Computed values

crystal  symmetry  theory  lowest zone-centre optic mode frequency (negative when imaginary) [cm^-1]
Ni4GeSi3  Pm  PET-OMat-S (machine-learned potential)  137.5